First-principles data

AM05 run on B1 HfN finished: density of states within about 0.4 eV of the Fermi energy = 0.302 states/eV per atom
SevenNet-l3i5 (machine-learned potential) run on AgHgAlGaO4 (P-6m2, no. 187), 2 + 2 superlattice finished: elastic stiffness c44 = 12.15 GPa, VRH Poisson's ratio = 0.357
PBEsol run on LaNi2In (Pmma, no. 51) finished: atomic volume = 18.7 Å³ per atom
MACE-MPA-0 (machine-learned potential) run on BaGa3Al (I4mm, no. 107) finished: bulk modulus B = 48 GPa
HSE06 run on Pd4Al3Ga3 (P2/m, no. 10), 1 + 1 superlattice (remark: doubtful: it includes the strain energy of another functional's geometry) finished: formation energy = -0.80 eV per atom
PBEsol run on PtGe2 (Fm-3m, no. 225) finished: density of states within about 0.4 eV of the Fermi energy = 0.435 states/eV per atom
v2-sregTM run on LaAmI6 (P-3, no. 147), 2 + 2 superlattice finished: largest local spin magnetic moment μ_spin = 6.255 Bohr magnetons
DD-r2SCANH run on NbSeSH (P3m1, no. 156), 3 + 3 superlattice finished: calculated energy gap = 2.20 eV